amorphous In-Ga mixed oxide with a molar In-to-Ga ratio of 1:5, Ga atom (bonded to 5 O; 3.92 Å from the defect) at an O vacancy (charge 0; the missing O was bonded to 3 Ga; nearest metals Ga at 1.5 Å, Ga at 1.6 Å, Ga at 2.3 Å, In at 3.1 Å and Ga at 3.4 Å) by HSE06 on r2SCAN geometries (remark: such values missed their lab check; a learned potential made the glass) → quadrupole coupling C_Q of ⁷¹Ga -15.9 MHz
amorphous Ga-Zn mixed oxide with a molar Ga-to-Zn ratio of 2:1, Ga atom (bonded to 4 O; 3.49 Å from the defect) at an O vacancy holding one H (charge -1; as H on metal; the missing O was bonded to 3 Ga; nearest metals Ga at 1.4 Å, Ga at 1.6 Å, Ga at 2.2 Å, Ga at 3.4 Å and Zn at 3.4 Å) by LAK on r2SCAN geometries (remark: such values missed their lab check; a learned potential made the glass; metals trap two of the electrons, and in HSE06 such forms are almost never as stable as charge +1; the sign means little, as η is near 1) → quadrupole coupling C_Q of ⁷¹Ga -26.4 MHz
InGaZnO4 quenched into the amorphous state at 270 K ps⁻¹, Ga atom (bonded to 4 O; 3.93 Å from the defect) at interstitial H (charge -1; as a hydroxyl; nearest metals Ga at 2.5 Å, Ga at 2.6 Å, Zn at 2.6 Å, Ga at 2.8 Å and Zn at 2.9 Å) by HSE06 on r2SCAN geometries (remark: such values missed their lab check; a learned potential made the glass; it may ionize in a larger cell; metals trap two of the electrons, and in HSE06 such forms are almost never as stable as charge +1) → quadrupole coupling C_Q of ⁷¹Ga 24.1 MHz
amorphous Ga2O3, Ga atom (neighbours O at 1.85, 1.89, 1.95 and 2.02 Å; H at 1.64 Å; nearest metal Ga at 3.17 Å; 1.64 Å from the defect) at interstitial H (charge -1; as H on metal; nearest metals Ga at 1.6 Å, Ga at 1.7 Å, Ga at 2.5 Å, Ga at 2.6 Å and Ga at 3.2 Å) by DFT-r2SCAN (remark: such values missed their lab check; a learned potential made the glass; usually not the lowest form at this charge) → quadrupole coupling C_Q of ⁷¹Ga -21.1 MHz, field-gradient asymmetry η 0.62
non-crystalline In–Ga–Zn oxide with [In]:[Ga]:[Zn] = 1:2:1, Ga atom (bonded to 6 O; to 5 O without the defect; 3.80 Å from the defect) at an O vacancy holding one H (charge +1; as H on metal; the missing O was bonded to 1 In, 1 Ga and 1 Zn; nearest metals Ga at 1.8 Å, In at 2.1 Å, Zn at 2.5 Å, Ga at 2.8 Å and Zn at 3.4 Å) by DFT-r2SCAN (remark: such values missed their lab check; a learned potential made the glass) → quadrupole coupling C_Q of ⁷¹Ga 4.4 MHz, field-gradient asymmetry η 0.57
amorphous In-Ga-Zn oxide (In:Ga:Zn = 2:1:1), Ga atom (bonded to 4 O; 3.94 Å from the defect) at an O vacancy holding one H (charge +1; as H on metal; the missing O was bonded to 3 In and 1 Ga; nearest metals In at 2.0 Å, Ga at 2.0 Å, In at 2.7 Å, In at 3.3 Å and Ga at 3.6 Å) by LAK on r2SCAN geometries (remark: such values missed their lab check; a learned potential made the glass) → quadrupole coupling C_Q of ⁷¹Ga 12.8 MHz
amorphous In-Ga mixed oxide with a molar In-to-Ga ratio of 3:1, Ga atom (bonded to 6 O; to 5 O without the defect; 2.59 Å from the defect) at an O vacancy holding two H (charge +2; as one H on metal and a hydroxyl; the missing O was bonded to 3 In; nearest metals In at 1.8 Å, In at 2.2 Å, In at 2.3 Å, In at 3.7 Å and In at 3.7 Å) by DFT-r2SCAN (remark: such values missed their lab check; a learned potential made the glass) → quadrupole coupling C_Q of ⁷¹Ga 17.2 MHz, field-gradient asymmetry η 0.12
non-crystalline In–Ga–Zn oxide with [In]:[Ga]:[Zn] = 1:3:6, Ga atom (bonded to 4 O; 3.17 Å from the defect) at an O vacancy (charge +2; the missing O was bonded to 1 In and 2 Zn; nearest metals In at 2.3 Å, Zn at 2.6 Å, Zn at 2.9 Å, Zn at 2.9 Å and Zn at 3.1 Å) by HSE06 on r2SCAN geometries (remark: such values missed their lab check; a learned potential made the glass) → quadrupole coupling C_Q of ⁷¹Ga -15.6 MHz
non-crystalline In–Ga–Zn oxide with [In]:[Ga]:[Zn] = 1:3:2, Ga atom (bonded to 4 O; 3.80 Å from the defect) at interstitial H (charge +1; as a hydroxyl; nearest metals Zn at 2.4 Å, In at 2.4 Å, Zn at 2.5 Å, Zn at 2.7 Å and Zn at 2.7 Å) by HSE06 on r2SCAN geometries (remark: such values missed their lab check; a learned potential made the glass) → quadrupole coupling C_Q of ⁷¹Ga 5.9 MHz
non-crystalline In–Ga–Zn oxide with [In]:[Ga]:[Zn] = 2:2:1, Ga atom (bonded to 4 O at 1.84 to 1.87 Å), defect-free, quenched sample 4 by DFT-r2SCAN (remark: such values missed their lab check; a learned potential made the glass) → quadrupole coupling C_Q of ⁷¹Ga -9.9 MHz, field-gradient asymmetry η 0.57
amorphous In-Ga mixed oxide with a molar In-to-Ga ratio of 1:1, Ga atom (bonded to 4 O; 2.37 Å from the defect) at interstitial H (charge +1; as a hydroxyl; nearest metals Ga at 2.4 Å, In at 2.7 Å, Ga at 2.8 Å, In at 2.9 Å and In at 3.1 Å) by HSE06 on r2SCAN geometries (remark: such values missed their lab check; a learned potential made the glass; includes a lasting rearrangement of the glass) → quadrupole coupling C_Q of ⁷¹Ga 18.2 MHz
non-crystalline In–Ga–Zn oxide with [In]:[Ga]:[Zn] = 3:2:1, Ga atom (bonded to 4 O; 3.05 Å from the defect) at an O vacancy holding two H (charge 0; as two H on metals; the missing O was bonded to 2 In, 1 Ga and 1 Zn; nearest metals Zn at 1.9 Å, Ga at 2.1 Å, In at 2.5 Å, In at 3.1 Å and In at 3.6 Å) by DFT-r2SCAN (remark: such values missed their lab check; a learned potential made the glass; the sign means little, as η is near 1) → quadrupole coupling C_Q of ⁷¹Ga -16.6 MHz, field-gradient asymmetry η 0.92